Computed values

Neutral interstitial O in tetragonal Ag6 Al1 Ga1 (P4/mmm, tetragonal) (supercell size: 32 atoms) was studied in HISS, where its N(E) within ~0.4 eV of EF equals 0.225 states/eV per atom.